crystal, symmetry, case, functional, remark, result, experiment
GeSc2SeTe3, -, "two-dimensional crystal, +0.5% biaxial strain in its plane", rev-vdW-DF2, doubtful, ionization potential 4.88 eV, -
O3SiZn, C2/m, -, HSE06@PBE, -, calculated minimum direct band gap 4.379 eV, -
Ga3AlSb4, Cm, Cm order with 46% unlike pairs, PET-OMAD-S (machine-learned potential), -, average volume per atom 28.7 Å3/atom, -
fluorite-type CoSi2, Fm-3m, +0.8% biaxial strain in the (001) plane, vdW-DF2, without LO-TO splitting, highest-frequency Γ mode without LO–TO splitting 301 cm⁻¹, -
Al2B2N3Sb, Amm2, -, PET-OMAD-S (machine-learned potential), -, average volume per atom 14.2 Å3/atom, -
demicheleite-(Br) (BiBrS), -, +3.6% uniaxial strain along [010], PET-OMat-S+D3(BJ) (machine-learned potential), -, "strain-induced change in total energy 4.650 meV/atom; σ (uniaxial, tension positive) 1.504 GPa", -
Hf2Ta, Fd-3m, -, PBE, -, E_form 0.55 eV atom⁻¹, -
AlInO3, R3m, -0.8% uniaxial strain along [0001], PBE, -, mean ε_trans 0.234 %, -
C4GeSi4Sn, P3m1, -, SevenNet-0 (machine-learned potential), -, E_form 0.22 eV atom⁻¹, -
YAlO3, Imma, -, PBEsol, -, unit-cell edge length a 5.193 Å; cell length b 7.409 Å; cell length c 5.238 Å; ρ_calc 5.402 g/cm3; ⟨d_NN⟩ 1.955 Å, "YAlO3 (orthorhombic perovskite, Pnma): density = 5.35 g/cm³"
YSc2GaN4, I4/mmm, -, PBEsol, -, E_form -1.45 eV atom⁻¹, -
SeSn, -, two-dimensional crystal, HSE06, -, calculated energy gap 1.16 eV, -
Fe3HgNi4, Pmmm, +0.8% biaxial strain in the (001) plane, vdW-DF-cx, -, N(E) within ~0.2 eV of E_F 0.808 states/eV per atom; degree of spin polarisation around E_F -55.43 %; highest spin magnetic moment among all atomic sites 2.831 μ_B, -
MgO10Sn4Zn, Amm2, -, SevenNet-0 (machine-learned potential), -, arithmetic mean of the Voigt and Reuss shear moduli 48.34 GPa; modulus of elasticity (Hill average) 129.3 GPa; polycrystalline Poisson's ratio ν (Hill average) 0.338; isotropic aggregate V_P 5.974 km/s; v_t (polycrystal) 2.956 km/s; Debye temperature derived from elastic moduli 413.9 K, -
BaFeGe, Pnma, -, PBE, -, net spin moment 0.00 μ_B/atom, -
α-cristobalite SiO2, P41212, -0.5% uniaxial strain along [001], Tersoff (force field), -, "strain-induced change in total energy 0.056 meV/atom; σ (uniaxial, tension positive) -0.233 GPa", -
CoHf2Ni3Si4, C222, -2% uniaxial strain along [100], PBEsol, -, net spin moment 0.06 μ_B/atom, -
ordered Ge1.5Si1.5N4, C2, +2.4% uniaxial strain along [100], PBE, -, calculated energy gap 2.60 eV, -
NaCrS2, P-3m1, -, PBEsol, -, unit-cell edge length a 3.520 Å; cell length c 6.521 Å; ρ_calc 3.301 g/cm3; ⟨d_NN⟩ 2.510 Å, "NaCrS2 (caswellsilverite, R-3m): density = 3.3 g/cm³ (calculated from cell, X-ray)"
PdNiGe2, Pmn21, -1% uniaxial strain along [001], MACE-MPA-0 (machine-learned potential), -, "strain-induced change in total energy 0.384 meV/atom; σ (uniaxial, tension positive) -0.815 GPa", -
Bi4GeSnTe8, -, two-dimensional crystal, PW91, -, ionization potential 4.94 eV, -
BaCu3O12V4, R-3, -, PBE+U, -, "calculated band gap on the k-point mesh, which may exceed the true gap (0 if below 0.1 eV) 0.00 eV", -
ordered Si0.5Ge2.5N4, Pm, +3% biaxial strain in the (001) plane, PBEsol, -, electron effective mass m* 0.27 m_e, -
IrO4Rh, Cmmm, at 12 GPa, PBEsol, -, average volume per atom 10.0 Å3/atom, -